r²SCAN run on 4H-SiC (P63mc) with O on 2.78% of the Si sites (1.3×10²¹ cm⁻³), periodic array of neutral dopants, site beside 4 C (hexagonal), at the undoped r2SCAN lattice, site symmetry m, no spin-orbit coupling (remark: not checked against measurements; another form is close in energy, and other methods may prefer it) finished: zone-folding-corrected conduction-band group velocity relative to the undoped band's, at the Fermi level that one electron per dopant would give = 0.93, fraction of spectral weight remaining in the unfolded conduction band at the one-electron-per-dopant filling level = 82 %, fraction of conduction-band weight on oxygen at the level one electron per dopant would fill to = 1.9 %, pre-doping CB weight on the replaced atom at E_F for 1 e⁻ per dopant = 1.9 %
r²SCAN-D4/SMD//B3LYP-D4 run on HO₂⁻-mediated cleavage of the Si-N bond of the silicon nitride cluster model Si(NHSiH₃)₃-NH₂ in water, the O-O bond of HO₂⁻ staying intact, 3 further explicit waters, etchant at 1 mol/L, associative path (remark: this method missed its lab check; in ωB97M-V/SMD it lies below a neighboring minimum, so is no barrier from that side) finished: Gibbs energy ΔG of the Si–N bond-breaking transition state TS3 at 25 °C referenced to infinitely separated reactants = 4.2 kJ mol⁻¹
r²SCAN+rVV10 on rescaled r²SCAN geometries run on TiAl₃ [No. 139], interstitial S atom, under 1 bar each of H2S and H2, if no compound forms (remark: not checked against measurements) finished: log₁₀ solubility of S (S/host atomic ratio) at 100 °C = -30.7, log₁₀ solubility of S (S/host atomic ratio) at 400 °C = -18.4, log₁₀ solubility of S (S/host atomic ratio) at 800 °C = -12.5
RPBE//rev-vdW-DF2 run on reaction Ru(EtCp)2* → Ru(EtCp)* + (EtCp)* on Al-terminated RuAl(100) precovered with 6.2 CH3 per nm², 1.61 nm² cell (remark: only an estimate, as no saddle converged; the reactant is unbound in this method, so this means little) finished: intrinsic activation energy of the surface step, from the adsorbed reactant = 3.02 eV
HSE06 run on an O vacancy with added F near the interface of amorphous HfO2 on amorphous InGaZn4O7, 1.0 Å into the amorphous HfO2 from interface 1 (remark: one site in one model; the defect moves or rebonds away from this site; a lower structure may be missing; not checked against measurements) finished: E_B, positive when bound, relative to interstitial F 4.1 Å deep in amorphous HfO₂, E_F = E_VBM of amorphous InGaZn₄O₇ = 0.27 eV, binding energy versus interstitial F 4.1 Å into amorphous HfO₂, positive if bound, E_F at the center of the a-InGaZn₄O₇ band gap = 0.27 eV
HISS run on monoclinic Ga₂O₃, substitutional Mo on the Ga site, on the Ga site with 6 O neighbours at a mean 2.00 Å, net spin 0 μB at charge +3 and 1 μB at charge +2, in a metastable form at charge +3 (remark: such values missed their lab check) finished: full width at half maximum of the emission band at 0 K for electron capture at charge +3 = 0.55 eV
r²SCAN+rVV10 run on polar orthorhombic (Pca21) Hf₀.₅Zr₀.₅O₂ with Sc on 12.5% of the cation sites and compensating vacancies on 3.12% of the O sites, clamped to the polar phase's (111) plane at 0% biaxial strain, in its own lowest orientation, one quasi-random Hf14Zr14Sc4O62 cell finished: effective coordination number of Sc = 6.2, average bond length of Sc = 2.137 Å, effective coordination number of Hf = 6.6, average bond length of Hf = 2.127 Å, effective coordination number of Zr = 6.5, average bond length of Zr = 2.139 Å
r²SCAN ΔSCF on r²SCAN+rVV10 geometries run on bare GaAs(110), C atom (bonded to H, 2 C and Co; one of 5 alike) of intact adsorbed CoCp(CO)2, coverage 0.74 per nm² (remark: not checked against measurements; less sure, as electrons probably drifted into a level that the hole pulls down) finished: core-level C 1s binding-energy shift (relative to C bonded to H, 2 C and Co in gaseous CoCp(CO)2) = -0.29 eV, final-state (screening) part of the C 1s shift (relative to C bonded to H, 2 C and Co in gaseous CoCp(CO)2) = -1.56 eV
r²SCAN on HSE06 geometries run on o-HfO₂ [No. 29], defect pair of substitutional Ta on the Hf site and substitutional Al on the Hf site, charge -1, spin 1/2, about C1 symmetry, nucleus: O with 1 Ta at 2.11 Å and 3 Hf at 2.12 to 2.26 Å, 2.11 Å from the atom with the most spin (remark: the electron may be partly the host's own; in a test radical the isotropic part was over 25% off the all-electron value) finished: a_iso(¹⁷O) = -2.80 MHz, electron–nuclear dipolar coupling constant T for ¹⁷O (A∥ = A_iso + 2T) = -3.45 MHz
r²SCAN run on quartz (SiO₂) [No. 154], defect pair of an interstitial H atom and substitutional Sn on the Si site, net spin 1 μB at charge 0 and 0 μB at charge -1 (remark: it has rearranged away from the named sites; such values missed their lab check) finished: full width at half maximum of the emission band at 0 K for electron capture at charge 0 = 0.51 eV
r²SCAN run on amorphous In-Ga oxide (In:Ga = 1:2), Ga atom (bonded to 5 O; 3.30 Å from the defect) at an O vacancy (charge +2; the missing O was bonded to 2 In and 1 Ga; nearest metals Ga at 2.0 Å, In at 2.1 Å, In at 2.5 Å, In at 3.0 Å and In at 3.2 Å) (remark: not checked against measurements; a learned potential made the glass; without the cell's charged background, about 0.2 eV higher per unit of positive charge; with the core hole its sign may differ) finished: initial-state Ga 1s core-level binding energy shift relative to the Ga average in the defect-free film = 0.28 eV, initial-state gallium 1s core-electron binding energy minus that of the same atom without the defect = 0.09 eV
HSE06 ΔSCF on r²SCAN geometries run on 4H-SiC [No. 186], defect pair of interstitial C and substitutional Al on the Si site, 4H polytype, charge +3, on the Si site with 4 C at 1.88 to 1.89 Å, atom: Al with 5 C at 1.87 to 2.13 Å and 2 Si at 2.49 Å, part of the defect (remark: such values missed their lab check, which had only other elements) finished: Al 2p core-level binding energy shift relative to substitutional Al on the Si site in charge state -1 = 2.95 eV
TASK run on oxygen vacancy near the a-La₂O₃/a-SiO₂ interface, 6.1 Å into the amorphous La2O3 from interface 1 (remark: one site in one model; the glass itself may hold the carrier; includes a wider rearrangement of the stack; the same calculation in HSE06 missed its lab check) finished: defect level (+1/0) above E_V of a-La₂O₃ = 4.04 eV
HSE06 run on rutile MgF₂, substitutional Pb on the Mg site finished: full width at half maximum of the emission band at room temperature for electron capture at charge +1 = 0.88 eV
r²SCAN on r²SCAN+rVV10 geometries run on clean AlN(10-10), Si atom (bonded to 3 Cl and Si; one of 2 alike) of intact adsorbed Si2Cl6, coverage 1.08 per nm² (remark: at best metastable, as a reacted form is lower; less sure, as electrons probably drifted into a level that the hole pulls down) finished: Q_Bader of Si (final state, incl. core-hole charge) = 1.30 e, Bader electron gain ΔN of the adsorbate in response to core ionization (overestimates the transferred charge) = 0.29
r²SCAN run on near-interfacial O_i defect in an a-HfO₂/a-InGaZnO₄ stack, 4.5 Å into the amorphous InGaZnO4 from interface 2, bonded to 2 O at charge +2, bonded to 1 In + 2 Zn at charge -2 (remark: one site in one model; the glass itself may hold the carrier; the defect moves or rebonds away from this site; not converged with the cell's size; its depth differs with its charge; the same calculation in HSE06 missed its lab check) finished: defect level (0/-2) above E_V of a-InGaZnO₄ = 0.88 eV